First-principles data

formula & case & functional & remark & result \\
\hline
amorphous In-Ga mixed oxide with a molar In-to-Ga ratio of 1:5 & O atom (neighbours Ga at 1.84 Å (which has 5 O), Ga at 1.87 Å (4 O), Ga at 1.97 Å (6 O)), defect-free, quenched sample 8, 1 eV broadening, energy scale calibrated to ZnO's measured peak & r2SCAN with half a core hole & such values missed their lab check; a learned potential made the glass & photon energy at which the O K-edge absorption cross section first reaches 0.25 Mb 533.38 eV; absorption-weighted mean photon energy ⟨E⟩ at the O K edge from 528 to 548 eV 539.37 eV; location of the 1st of 3 maxima in the O K-edge absorption cross-section 535.4 eV; photon energy of O K-edge absorption peak 2 of 3 538.6 eV; E$_{peak}$ (O K-edge absorption, peak 3 of 3) 546.9 eV \\
amorphous In-Zn mixed oxide with a molar In-to-Zn ratio of 2:1 & O atom (neighbours In at 2.07 Å (which has 5 O), In at 2.08 Å (6 O), In at 2.08 Å (5 O)), defect-free, quenched sample 5, 1 eV broadening, energy scale calibrated to ZnO's measured peak & r2SCAN with half a core hole & such values missed their lab check; a learned potential made the glass & photon energy at which the O K-edge absorption cross section first reaches 0.25 Mb 531.40 eV; absorption-weighted mean photon energy ⟨E⟩ at the O K edge from 528 to 548 eV 538.50 eV; location of the 1st of 4 maxima in the O K-edge absorption cross-section 533.5 eV; photon energy of O K-edge absorption peak 2 of 4 536.6 eV; E$_{peak}$ (O K-edge absorption, peak 3 of 4) 539.4 eV; energy of the 4th of 4 peaks in the oxygen K-edge X-ray absorption spectrum 543.8 eV \\
amorphous In-Ga-Zn oxide (In:Ga:Zn = 5:1:3) & O atom (of a hydroxyl; neighbours Zn at 2.10 Å (which has 5 O), In at 2.16 Å (6 O), In at 2.23 Å (5 O); H at 0.977 Å; 0.98 Å from the defect) at interstitial H (charge +1; as a hydroxyl; nearest metals Zn at 2.4 Å, Zn at 2.5 Å, Zn at 2.5 Å, In at 2.6 Å and In at 2.7 Å), 1 eV broadening, energy scale calibrated to ZnO's measured peak & LAK with a full core hole on r2SCAN geometries & such values missed their lab check; a learned potential made the glass; the structure isn't a minimum in HSE06; includes a lasting rearrangement of the glass & photon energy at which the O K-edge absorption cross section first reaches 0.25 Mb 533.57 eV; absorption-weighted mean photon energy ⟨E⟩ at the O K edge from 528 to 548 eV 539.49 eV; location of the 1st of 3 maxima in the O K-edge absorption cross-section 535.6 eV; photon energy of O K-edge absorption peak 2 of 3 538.7 eV; E$_{peak}$ (O K-edge absorption, peak 3 of 3) 542.8 eV \\
amorphous In-Zn mixed oxide with a molar In-to-Zn ratio of 1:5 & O atom (neighbours Zn at 1.97 Å (which has 4 O), Zn at 2.03 Å (5 O), In at 2.21 Å (6 O), In at 2.22 Å (6 O); 3.74 Å from the defect) at an O vacancy (charge +2; the missing O was bonded to 3 In; nearest metals In at 2.1 Å, In at 2.3 Å, In at 2.9 Å, Zn at 2.9 Å and Zn at 3.1 Å), 1 eV broadening, energy scale calibrated to ZnO's measured peak & r2SCAN with half a core hole & such values missed their lab check; a learned potential made the glass; includes a lasting rearrangement of the glass & photon energy at which the O K-edge absorption cross section first reaches 0.25 Mb 531.46 eV; absorption-weighted mean photon energy ⟨E⟩ at the O K edge from 528 to 548 eV 538.57 eV; location of the 1st of 4 maxima in the O K-edge absorption cross-section 533.5 eV; photon energy of O K-edge absorption peak 2 of 4 537.0 eV; E$_{peak}$ (O K-edge absorption, peak 3 of 4) 539.3 eV; energy of the 4th of 4 peaks in the oxygen K-edge X-ray absorption spectrum 543.9 eV \\